Calculated properties

[DFT-PBEsol] Rb-Mg-Bi compound RbMgBi in #129, -0.75% isotropic strain within the (110) plane (remark: without LO-TO splitting): maximum zone-center phonon frequency (no LO-TO splitting) = 244 cm^-1
[hybrid DFT (HSE06)] TiVW in I4mm: lowest Γ-point phonon frequency excluding acoustic modes (imaginary reported as negative) = 170.9 cm^-1
[DFT (LDA)] GaIn₃S₃Se₃ in #146: single-crystal elastic constant C44 = 15.83 GPa, ν_H = 0.374, aggregate compressional wave velocity V_P = 4.377 km/s, aggregate shear-wave velocity V_S = 1.962 km/s, Debye characteristic temperature from elastic data = 234.4 K
[rVV10] SeTeW in #12, -1% isotropic strain within the (100) plane: lowest Γ-point phonon frequency excluding acoustic modes (imaginary reported as negative) = 96.09 cm^-1
[MS0] Al4P2BiSb in P-4m2: average electron effective mass = 0.27 m0
[DFT (r2SCAN)] SnGe₅ (tin germanide) in #44, +1.5% isotropic strain within the (010) plane: lowest Γ-point phonon frequency excluding acoustic modes (imaginary reported as negative) = 67.83 cm^-1
[hybrid DFT (HSE06)] gamma-Ni₂O₄Si, -0.8% isotropic strain within the (110) plane: lowest Γ-point phonon frequency excluding acoustic modes (imaginary reported as negative) = 166.5 cm^-1
[MS-PBEl] BeZn₃O₄ (beryllium zinc oxide) in #121: ΔE_f = -1.64 eV per atom
[DFT-PBEsol] FeZnSn₂O₆ (iron zinc tin oxide) in #146: bulk modulus = 164 GPa
[DFT (LDA)] rhombohedral Sb in R-3m, +3.38% shear strain between [1-100] and [0001]: DOS within ~0.2 eV of E_F = 0.075 states/eV per atom, total energy per atom referenced to zero strain = 3.950 meV per atom, σ_shear = 1.224 GPa
[hybrid DFT (HSE06)] ordered Ba₀.₅Ca₀.₅ in #59, fixed BaSr cell: computed energy band gap = 0.00 eV
[hybrid DFT (HSE06)] RbBe3ZnPAs2 in Pmm2: computed energy band gap = 1.10 eV
[DFT (r2SCAN)] NbW4Mo in P-1: lattice parameter a = 4.503 angstrom, b = 5.281 angstrom, c lattice constant = 5.282 angstrom, crystallographic density D_x = 15.84 g/cm3, average nearest-neighbor distance = 2.748 angstrom, mean separation ⟨d⟩ between niobium and its 8 closest neighbors = 2.765 angstrom
[PBE0] In3AlSbAs3 in Cm: computed min. direct gap = 1.066 eV
[DFT-PBEsol] W-Pt-Ni compound WPt₂Ni in #119: Debye characteristic temperature from elastic data = 343.9 K
[AK13] AlAs₂B₂P in #44, uniaxially strained by +1% along [010]: computed energy band gap = 1.74 eV
[DFT (r2SCAN)] KN₂P in #227: ν_H = 0.239, aggregate compressional wave velocity V_P = 10.36 km/s, aggregate shear-wave velocity V_S = 6.066 km/s, Debye characteristic temperature from elastic data = 858.9 K
[DFT (r2SCAN)] AlIn3Sb2Bi2 in Fmm2: crystallographic density D_x = 6.087 g/cm3, average nearest-neighbor distance = 2.771 angstrom, lattice parameter a = 9.243 angstrom, b = 9.284 angstrom, c lattice constant = 13.14 angstrom, mean separation ⟨d⟩ between indium and its 4 closest neighbors = 2.878 angstrom
[LDA (VWN)] MoVSe₄ (molybdenum vanadium selenide) in #187: net spin moment = 0.12 μB/atom
[DFT (r2SCAN)] CaYNi₂As₂ (calcium yttrium nickel arsenide) in #164: average volume per atom = 18.7 Å^3/atom
[DFT-PBEsol] V-Ir compound VIr₃ in #194: room-temperature resistivity = 11.6 μΩ-cm
[hybrid DFT (HSE06)] Rh2InSn in P4/mmm: DOS within ~0.2 eV of E_F = 0.350 states/eV per atom, isotropic shear modulus μ (Hill approximation) = 51.53 GPa, Young's modulus (Voigt–Reuss–Hill average) = 140.6 GPa, single-crystal elastic constant C11 = 226.6 GPa, single-crystal elastic constant C12 = 136.9 GPa, single-crystal elastic constant C13 = 150.5 GPa
[GW (G₀W₀@PBEsol)] Sr2CdPbTe4 in P2/m: computed min. direct gap = 1.728 eV
[mBJ] ClI in #14: computed energy band gap = 1.63 eV